DFT results

| Crystal | Case | Functional | Remark | Result |
|---|---|---|---|---|
| isolated Pt(ads) at step B (triangular microfacet) of Zr(0001) | - | transition-state theory on PBEsol | the same calculation in r2SCAN+rVV10 missed its lab check on barriers | terrace diffusion hop rate per path at 25 °C 3.9e+07 s⁻¹; terrace diffusion hop rate per path at 100 °C 3.6e+08 s⁻¹; terrace diffusion hop rate per path at 250 °C 4.5e+09 s⁻¹; terrace diffusion hop rate per path at 400 °C 1.8e+10 s⁻¹ |
| AlN | nearest-neighbor N_i–Zr_Al pair, charge -2, Cs symmetry, local vibrational mode: the highest of 3 | HSE06 at r2SCAN's lattice | - | harmonic wavenumber for a supercell of 72 lattice sites with single-k-point sampling 1073 1/cm |